Computed values

With the study of doping limits (r2SCAN, against HSE06's band edges), we obtain for Al2O9Sc4 (P21/c) an n-type Fermi-level limit below EC of 1.24 eV and a p-type Fermi-level pinning energy above the valence-band maximum of 2.33 eV.